Calculated properties

When Al impurity in molybdenum phosphide MoP (P-6m2) (chemical-potential range limited by precipitation of the pure elements or by vacancies forming spontaneously, without other compounds as competing phases) is calculated with r2SCAN (remark: not checked against measurements), the Mo-rich equilibrium activation enthalpy of interstitial diffusion, with its most stable site as the zero of energy is 5.57 eV and the P-rich equilibrium activation enthalpy of interstitial diffusion, with its most stable site as the zero of energy is 5.01 eV.

We ran optB88-vdW//rev-vdW-DF2 on the reaction MoO(OH)Cl2* → MoO2Cl2* + H* on Si-terminated tetragonal MoSi2(112) (remark: this method puts whole depositions too far uphill) and found that its reaction energy E_rxn, non-interacting separate adsorbates is -0.35 eV.

We ran RPBE on r²SCAN geometries on Ru-site Ag at the energy barrier top for 1/3[1-100] shear on (0001) in Ru (P63/mmc) (remark: not checked against measurements; the reference site may not be converged) and found that its segregation energy at the site closest to the fault plane (negative = bound) is -0.697 eV.

When the non-dissociated screw dislocation in zinc selenide ZnSe (F-43m) (b = 1/2⟨110⟩, line direction ⟨110⟩, lowest-energy core found, periodic dislocation dipole, core separation 20 Å) is calculated with r2SCAN (remark: not checked against measurements), the shortest Zn-Se bond length at the dislocation core is 2.31 Å and the maximum Zn–Se bond length at the dislocation core is 2.59 Å.

When wz-AlN:Mg,Zr with 12.5% Mg and 12.5% Zr as percentages of all cation sites (zero stress, single Al36Mg6Zr6N48 SQS, homogeneous polarization switching via the nonpolar h-BN-like phase) is calculated with r²SCAN+rVV10, the transition-state volume per cation is 21.29 Å3, the axial ratio c/a at the transition state is 1.294 and the calculated VBM–CBM gap (at the transition state) is 1.8 eV.

We ran ωB97M-V//ωB97X-D3(BJ) on the gas-phase dissociative electron attachment e⁻ + RhMe(CO)3 → RhMe(CO)2⁻ + CO (remark: not checked against measurements) and found that its thermochemical threshold at 0 K is 0.18 eV.

We ran HISS on chlorine substituting for oxygen in amorphous indium gallium zinc oxide (In:Ga:Zn = 1:3:2) (O site originally coordinated by Ga (1.82 Å) and three Zn (1.99, 2.00 and 2.02 Å)) (remark: a learned potential made the glass; not checked against measurements; one site in one model) and found that its reaction energy ΔE for V_O (charge 0) + ½Cl2 → filled site (charge +1) with EF at the conduction band minimum (negative if favourable) is -0.94 eV and its reaction energy ΔE for V_O (charge +2) + ½Cl2 → filled site (charge +1) with EF at the conduction band minimum (negative if favourable) is -2.05 eV.

We ran ωB97M-V//ωB97X-D3(BJ) on the gas-phase dissociation GeMe3(dmae)⁺ → GeMe2(dmae)⁺ + CH3 (dmae: 2-dimethylaminoethoxo) (remark: not checked against measurements) and found that its D(0 K) is 0.57 eV.